Computed values

| Compound | Method | Remark | Computed dielectric film band gap (E_g) [eV] |
|---|---|---|---|
| Al0.9Sr0.1O1.45–GaN interface | dielectric-dependent PBE0 | a learned potential made the glass | 7.158 |